In the lab, NiSi2 (Fm-3m) shows a formation enthalpy of -20.85 kcal/mol (298 K). RPBE gives NiSi2 (Fm-3m) (remark: doubtful: it includes the strain energy of another functional's geometry) an energy of formation of -0.26 eV/atom.
DFT (PBE) gives Sc2PtLi (Fm-3m) an energy of formation of -0.73 eV/atom.
optB88-vdW predicts that Pt6GeGa2 (P-6) has an energy of formation of -0.34 eV/atom.
MACE-MPA-0 (machine-learned potential) predicts that SnSi (P1) (remark: doubtful) has an energy of formation of 0.23 eV/atom.
DFT-LDA predicts that Cd3InGaGeO8 (Cm) has an energy of formation of -1.64 eV/atom.
DFT (PBE) predicts that Zr2Zn (I4/mmm) has an energy of formation of -0.18 eV/atom.
DFT (PBE) gives ordered Hf0.5Ti0.5N (Pmmn) an energy of formation of -1.59 eV/atom.
SevenNet-l3i5 (machine-learned potential) gives CuSnO2 (P4/nmm) an energy of formation of -0.89 eV/atom.
DFT (PBE) gives HfZr2TiTe8 (P2/m) (remark: doubtful: it includes the strain energy of another functional's geometry) an energy of formation of -0.79 eV/atom.
MACE-MPA-0 (machine-learned potential) predicts that RuNiSi4 (R-3m) has an energy of formation of -0.34 eV/atom.
DFT (PBEsol) gives GaAl2As2P (P3m1) an energy of formation of -0.43 eV/atom.
DFT-LDA gives Sn3Se5S (R3) (remark: doubtful: it includes the strain energy of another functional's geometry) an energy of formation of -0.36 eV/atom.